Calculated properties

Calculations on PtMg2LaSi (space group I4mm, #107) with DFT (r2SCAN) yield an average partial charge on lanthanum by Bader partitioning of 1.58 e, an average partial charge on magnesium by Bader partitioning of 1.50 e, an average partial charge on platinum by Bader partitioning of -2.74 e and an average partial charge on silicon by Bader partitioning of -1.83 e.
Calculations on Ga3ZrY (space group Cmcm, #63) with DFT (r2SCAN) yield an average partial charge on yttrium by Bader partitioning of 1.64 e, an average partial charge on zirconium by Bader partitioning of 1.36 e and an average partial charge on gallium by Bader partitioning of -1.00 e.
Calculations on NaB6C6N12H30I (space group R-3, #148) with r²SCAN+rVV10 yield an average partial charge on sodium by Bader partitioning of 0.89 e, an average partial charge on boron by Bader partitioning of 1.99 e, an average partial charge on carbon by Bader partitioning of 0.59 e, an average partial charge on nitrogen by Bader partitioning of -1.39 e, an average partial charge on hydrogen by Bader partitioning of 0.03 e and an average partial charge on iodine by Bader partitioning of -0.69 e.
Calculations on ZnAg4Ca5 (space group P4/mmm, #123) with DFT (r2SCAN) yield an average partial charge on calcium by Bader partitioning of 1.33 e, an average partial charge on silver by Bader partitioning of -1.33 e and an average partial charge on zinc by Bader partitioning of -1.29 e.
With DFT (r2SCAN), we obtain for Pt3Ni5 (space group Cmmm, #65) an average partial charge on nickel by Bader partitioning of 0.32 e and an average partial charge on platinum by Bader partitioning of -0.53 e.
With r²SCAN+rVV10, we obtain for RhTa2Se6 (space group C2/m, #12) an average partial charge on rhodium by Bader partitioning of 0.11 e, an average partial charge on tantalum by Bader partitioning of 1.79 e and an average partial charge on selenium by Bader partitioning of -0.62 e.
Calculations on SrNaP3O9 (space group P-1, #2) with DFT (r2SCAN) yield an average partial charge on sodium by Bader partitioning of 0.90 e, an average partial charge on strontium by Bader partitioning of 1.71 e, an average partial charge on phosphorus by Bader partitioning of 3.87 e and an average partial charge on oxygen by Bader partitioning of -1.58 e.
Calculations on Er2(C2O4)(HPO3)2·4H2O (space group P-1, #2) with DFT (r2SCAN) yield an average partial charge on erbium by Bader partitioning of 2.33 e, an average partial charge on hydrogen by Bader partitioning of 0.39 e, an average partial charge on carbon by Bader partitioning of 1.76 e, an average partial charge on phosphorus by Bader partitioning of 3.67 e and an average partial charge on oxygen by Bader partitioning of -1.39 e.
With r²SCAN+rVV10, we obtain for AlCsSi (space group P4/nmm, #129) an average partial charge on cesium by Bader partitioning of 0.63 e, an average partial charge on aluminum by Bader partitioning of 1.67 e and an average partial charge on silicon by Bader partitioning of -2.30 e.
With DFT (r2SCAN), we obtain for AlZnRhNi (space group F-43m, #216) an average partial charge on nickel by Bader partitioning of -0.62 e, an average partial charge on rhodium by Bader partitioning of -1.65 e, an average partial charge on zinc by Bader partitioning of 0.35 e and an average partial charge on aluminum by Bader partitioning of 1.93 e.
Calculations on C8H5Cl2NO2S4 (space group P-1, #2) with r²SCAN+rVV10 yield an average partial charge on carbon by Bader partitioning of 0.39 e, an average partial charge on hydrogen by Bader partitioning of 0.02 e, an average partial charge on oxygen by Bader partitioning of -1.20 e, an average partial charge on nitrogen by Bader partitioning of -1.22 e, an average partial charge on sulfur by Bader partitioning of 0.16 e and an average partial charge on chlorine by Bader partitioning of -0.12 e.
Calculations on LaAuGe (space group P-6m2) with DFT (r2SCAN) yield an average partial charge on lanthanum by Bader partitioning of 1.65 e, an average partial charge on gold by Bader partitioning of -1.11 e and an average partial charge on germanium by Bader partitioning of -0.54 e.
With DFT (r2SCAN), we obtain for AuLi2Ge (space group F-43m, #216) an average partial charge on lithium by Bader partitioning of 0.86 e, an average partial charge on gold by Bader partitioning of -1.32 e and an average partial charge on germanium by Bader partitioning of -0.41 e.
With r²SCAN+U, we obtain for Co8O16TeAs2 (space group P21/c, #14) an average partial charge on cobalt by Bader partitioning of 1.42 e, an average partial charge on arsenic by Bader partitioning of 2.83 e, an average partial charge on tellurium by Bader partitioning of 3.39 e and an average partial charge on oxygen by Bader partitioning of -1.27 e.
Calculations on Sn3Pt4MnBa2 (space group P-4m2, #115) with DFT (r2SCAN) yield an average partial charge on barium by Bader partitioning of 1.31 e, an average partial charge on manganese by Bader partitioning of 0.80 e, an average partial charge on platinum by Bader partitioning of -1.24 e and an average partial charge on tin by Bader partitioning of 0.51 e.
With DFT (r2SCAN), we obtain for BiEr2Na3S6 (space group C2/m, #12) an average partial charge on sodium by Bader partitioning of 0.87 e, an average partial charge on erbium by Bader partitioning of 1.98 e, an average partial charge on bismuth by Bader partitioning of 1.40 e and an average partial charge on sulfur by Bader partitioning of -1.32 e.
With DFT (r2SCAN), we obtain for PdCoGe2 (space group Pmc21, #26) an average partial charge on cobalt by Bader partitioning of -0.09 e, an average partial charge on palladium by Bader partitioning of -0.39 e and an average partial charge on germanium by Bader partitioning of 0.24 e.
With DFT (r2SCAN), we obtain for VNiP2 (space group Pnma) an average partial charge on vanadium by Bader partitioning of 1.20 e, an average partial charge on nickel by Bader partitioning of 0.10 e and an average partial charge on phosphorus by Bader partitioning of -0.65 e.
With r²SCAN+rVV10, we obtain for C16H14CdN6 (space group P21/c, #14) an average partial charge on cadmium by Bader partitioning of 1.29 e, an average partial charge on carbon by Bader partitioning of 0.35 e, an average partial charge on nitrogen by Bader partitioning of -1.32 e and an average partial charge on hydrogen by Bader partitioning of 0.08 e.
Calculations on Co2Ge3 (space group C2/c, #15) with DFT (r2SCAN) yield an average partial charge on cobalt by Bader partitioning of -0.27 e and an average partial charge on germanium by Bader partitioning of 0.18 e.
Calculations on Zr2InN (space group P63/mmc) with DFT (r2SCAN) yield an average partial charge on zirconium by Bader partitioning of 1.48 e, an average partial charge on indium by Bader partitioning of -0.97 e and an average partial charge on nitrogen by Bader partitioning of -1.98 e.
Calculations on Mn3TiP2 (space group C2/m, #12) with DFT (r2SCAN) yield an average partial charge on titanium by Bader partitioning of 1.42 e, an average partial charge on manganese by Bader partitioning of 0.40 e and an average partial charge on phosphorus by Bader partitioning of -1.31 e.
With r²SCAN+rVV10, we obtain for CuSH (space group P21, #4) an average partial charge on copper by Bader partitioning of 0.47 e, an average partial charge on hydrogen by Bader partitioning of 0.02 e and an average partial charge on sulfur by Bader partitioning of -0.49 e.
Calculations on NbSeI3 (space group C2/c, #15) with r²SCAN+rVV10 yield an average partial charge on niobium by Bader partitioning of 1.52 e, an average partial charge on selenium by Bader partitioning of -0.27 e and an average partial charge on iodine by Bader partitioning of -0.42 e.